Computed values

compound  space group  system  method  remark  result
Ti  -  (10-10) film, about 10 Å thick, with Al for the outermost Ti  RPBE  -  electronic DOS in a window of about ±0.2 eV centered on the Fermi energy 1.281 states/eV per atom
trigonal Pt₂Ge  No. 157  neutral missing Pt atom (11-fold site), 27-atom cell, Pt-rich  PET-MAD-S 1.6 (machine-learned potential)  -  defect formation energy 0.06 eV
tetragonal Mg₂AgAu  No. 123  -  WC  doubtful: it includes the strain energy of another functional's geometry  mixing energy relative to MgAu and MgAg in the Pm3̄m structure -6.038 meV per atom
hexagonal H₂CdO₂  -  -  r²SCAN+D3(BJ)  -  hole effective mass (harmonic mean over directions) 1.151 m_e